Calculated properties

pristine (101) facet of anatase TiO2, O atom (bonded to C, and to Ti of the surface) of intact adsorbed EtCOOH, coverage = 0.86/nm2
functional: PBEsol ΔSCF on r2SCAN+rVV10 geometries
O 1s core ionization energy (relative to the vacuum level of the surface with no adsorbate, calibrated using one experimental peak): 537.85 eV
O 1s BE shift from the substrate signal: 2.18 eV

fluorinated wurtzite ZnO(10-10), with 11.9 F per nm², surface O atom (bonded to 3 Zn, and to Xe of the adsorbate; 1.4 Å below the adsorbate-free surface's top heavy atom) beside reacted XeF2 (split into FXe (on O) and F (on Zn)), coverage 0.75 per nm²
functional: HSE06 ΔSCF on r2SCAN+rVV10 geometries
remark: its lab check passed, but had no case like this; the surface is metastable, as it has a lower form; other products may be lower
O 1s core ionization energy (relative to the vacuum level of the surface with no adsorbate, calibrated using one experimental peak): 537.56 eV
O 1s BE shift from the substrate signal: 0.32 eV

α-cristobalite SiO2(101) surface with 4.9 single silanol groups per nm², surface O atom (bonded to H and Si, and to Co of the adsorbate; level with the adsorbate-free surface's top heavy atom) beside the adsorbed product of the step O-H* + Co(iPr-amd)2 → O-Co(iPr-amd)* + HiPr-amd (iPr-amd = N,N'-diisopropylacetamidinato), coverage = 0.61/nm2
functional: r2SCAN ΔSCF on r2SCAN+rVV10 geometries
remark: its lab check passed, but had no case like this; the product may have lower forms
O 1s core ionization energy (relative to the vacuum level of the surface with no adsorbate, calibrated using one experimental peak): 539.16 eV
O 1s BE shift from the substrate signal: 1.19 eV
initial-state contribution to the O 1s core-level shift relative to the substrate peak: 1.09 eV
final-state term of ΔEB(O 1s) relative to the substrate peak: 0.10 eV

hydroxylated monoclinic HfO2(-111) surface (2.3 terminal OH/nm², 2.3 bridging OH/nm²), surface O atom (bonded to H and Hf, and to Al of the adsorbate; 0.1 Å above the adsorbate-free surface's top heavy atom) beside the adsorbed product of the step O-H* + AlMe3 → O-AlMe2* + CH4, coverage = 0.76/nm2
functional: r2SCAN ΔSCF on r2SCAN+rVV10 geometries
remark: its lab check passed, but had no case like this; the product may have lower forms
O 1s core ionization energy (relative to the vacuum level of the surface with no adsorbate, calibrated using one experimental peak): 537.28 eV
O 1s BE shift from the substrate signal: 2.08 eV
initial-state contribution to the O 1s core-level shift relative to the substrate peak: 0.73 eV
final-state term of ΔEB(O 1s) relative to the substrate peak: 1.35 eV

hydroxylated monoclinic ZrO2 (-111) facet with 4.5 μ-OH groups per nm², surface O atom (bonded to H and Zr, and to Hf of the adsorbate; 0.9 Å above the adsorbate-free surface's top heavy atom) beside intact adsorbed HfCp2Cl2, coverage = 0.75/nm2
functional: PBEsol ΔSCF on r2SCAN+rVV10 geometries
remark: its lab check passed, but had no case like this; partly dissociated, with a bond stretched by over 18%; at best metastable, as a reacted form is lower; a bond of the surface opens
O 1s core ionization energy (relative to the vacuum level of the surface with no adsorbate, calibrated using one experimental peak): 536.34 eV
O 1s BE shift from the substrate signal: 1.51 eV